Calculated properties

Within transition-state theory on optB88-vdW//r²SCAN+rVV10, the reaction O-H* + HfI4 → O-HfI3* + HI on β-Si₃N₄(0001) with 6.0 OH/nm² and 6.0 NH/nm² (lateral cell area 1.50 nm², under 10 Pa of gas) (remark: r2SCAN+rVV10 missed its lab check on sticking probabilities; a lower path may exist; includes a surface proton's move; the slab has a lower form) is found to have an activation energy of the reaction from the adsorbed state, from the local Arrhenius slope at 250 °C of 1.40 eV and a log10[k(250 °C)/s⁻¹] for the adsorbed precursor state reacting of -0.1. Within transition-state theory on optB88-vdW//r²SCAN+rVV10, the reaction O-H* + Ru(cymene)(chd) → O-Ru(cymene)(chd·H)* (Ru(cymene)(chd) = (1,3-cyclohexadiene)(p-cymene)ruthenium) at a full inhibitor layer of acetic acid (bound by AcOH + OH* → C2H3O2* + H2O; 0.7 per nm²) on methylated amorphous SiO2 (a model of SiOCH), with 2.8 Si-CH3 and 1.4 OH per nm² (1.45 nm² cell, gas at 10 Pa) (remark: not checked against measurements; from a constrained structure, not a true saddle; one patch of a glass that a learned potential made; the slab may have a lower form; with estimated vibrations) is found to have an activation energy of the reaction from the adsorbed state, from the local Arrhenius slope at 250 °C of 1.83 eV, a log10[k(250 °C)/s⁻¹] for the adsorbed precursor state reacting of -5.8, a log10 of the back-reaction rate constant in s⁻¹ at 250 °C of 0.2 and a lg(r_f / s⁻¹) per site, reverse reaction excluded, T = 250 °C of -11.5. Within transition-state theory on rev-vdW-DF2//r²SCAN+rVV10, the reaction O-H* + HfCp(NMe2)3 → O-Hf(C5H5)(NMe2)2* + HNMe2 (HfCp(NMe2)3 = (cyclopentadienyl)tris(dimethylamido)hafnium) at a full inhibitor layer of ethanol (bound by EtOH + OH* → C2H5O* + H2O; 5.9 per nm²), less one molecule per cell, on amorphous HfO2 with 6.7 OH per nm² (1.19 nm² cell, gas at 10 Pa) (remark: not checked against measurements; one patch of a glass that a learned potential made; with estimated vibrations) is found to have an activation energy of the reaction from the adsorbed state, from the local Arrhenius slope at 250 °C of 2.27 eV, a log10[k(250 °C)/s⁻¹] for the adsorbed precursor state reacting of -13.8 and a log10 of the reaction probability at 250 °C of -28.8. The reaction Ru(cymene)(chd) → C16H21Ru* + H* (by C-H scission; Ru(cymene)(chd) = (1,3-cyclohexadiene)(p-cymene)ruthenium) at a full inhibitor layer of bis(dimethylamino)dimethylsilane (bound by SiMe2(NMe2)2 → SiC6H17N2* + ½ H2; 1.9 per nm²), less one molecule per cell, on clean (0001) surface of ruthenium (lateral cell area 1.57 nm², under 10 Pa of gas) was studied in transition-state theory on rev-vdW-DF2//r²SCAN+rVV10 (remark: not checked against measurements; from a constrained structure, not a true saddle; the top may be a constrained point on the way into the layer; with estimated vibrations), where its activation energy of the reaction from the adsorbed state, from the local Arrhenius slope at 250 °C equals 1.09 eV, its log10[k(250 °C)/s⁻¹] for the adsorbed precursor state reacting equals 2.5 and its log10 of the reaction probability at 250 °C equals -5.8.